Calculated properties

Within PBEsol, for the best-conducting or the mean polarisation, B$_{12}$KSm (space group Fm$\bar{3}$m, cubic) (wavelength: 633, thickness: 10) is found to have a lowest plasmon resonance energy (max-conductivity or avg. polarization) of 0.68 eV and a threshold energy for interband transitions to give ε″ = 1 (most conductive or averaged polarisation) of 1.68 eV.

HfP$_{2}$Sr (space group I$\bar{4}$2d, tetragonal) was studied in r2SCAN, where its ΔE$_{f}$ equals -1.08 eV atom⁻¹.

Within derived from AMSET without the carriers' screening of phonons (r2SCAN's bands fitted to HSE06's, with spin-orbit coupling), and from the phonons' Boltzmann equation (r2SCAN), α-bismuth tantalate is found to have a dimensionless figure of merit at 600 K, optimized over hole concentration, with the phonon thermal conductivity scaled from 300 K of 0.0968.

antiperovskite Ba$_{3}$OSn was studied in r2SCAN, where its magnetic moment per atom equals 0.00 μ_B/atom.

Ca2MgAs2 (space group Cmc21) was studied in r2SCAN+rVV10, where its largest eigenvalue of κ$_{lat}$ (r2SCAN, phonon BTE, T = 300 K) equals 4.01 W/(m K).

Within Boltzmann equation in r2SCAN+U, CuO$_{8}$W$_{2}$Zn (space group P1, triclinic) (remark: without scattering by spins) is found to have a κ$_{lat}$ anisotropy ratio (max/min) at 300 K from BTE calculations using r2SCAN with a Hubbard U correction of 2.37, a smallest principal value of the lattice thermal conductivity tensor at 300 K from the Boltzmann transport equation with r²SCAN+U of 2.57 W/(m K) and a κ$_{l}$,avg at T = 300 K from r²SCAN+U of 4.19 W/(m K).

Within r2SCAN, La$_{2}$Se$_{5}$Th (space group Pnma, orthorhombic) is found to have a bulk modulus B$_{0}$ of 62 GPa.

Sn$_{2}$O$_{3}$ (tin sesquioxide) (space group R$\bar{3}$, rhombohedral) was studied in an independent-particle absorption spectrum (r2SCAN, shifted to HSE06's gap), where its calculated energy of the absorption threshold above the fundamental gap equals 0.03 eV, its double refraction for 589 nm light equals 0.051 and its refractive index at 589 nm equals 2.02.

orthorhombic gadolinium scandate was studied in Meep, on r2SCAN+rVV10 with the gap of HSE06, where its wire grid polarizer contrast ratio at 193 nm equals 4.9 dB and its 193 nm transmittance as a wire-grid polarizer equals 57 %.

ZnBeO2 (space group Pna21) (temperature: 300) was studied in Boltzmann equation in the hybrid HSE06, where its average κ$_{L}$ at 300 K (HSE06, BTE) equals 22.69 W/(m K), its HSE06 lattice thermal conductivity along the least conductive direction at 300 K equals 20.4 W/(m K), its ratio of maximum to minimum directional lattice thermal conductivity at 300 K from the Boltzmann transport equation with HSE06 equals 1.17, its mode-averaged relative phonon linewidth ⟨Γ/ω⟩ (HSE06 + BTE, 300 K) equals 0.90 % and its relative weight of the Wigner coherence term in κ$_{lat}$ at 300 K (BTE with the HSE06 hybrid functional) equals 2.00 %.

Within r2SCAN, In$_{7}$Y (space group P4/mmm, tetragonal) is found to have a magnetic moment per atom of 0.00 μ_B/atom.

Within HSE06, AsN$_{3}$Sn (space group P2$_{1}$, monoclinic) is found to have a calculated band gap of 2.96 eV.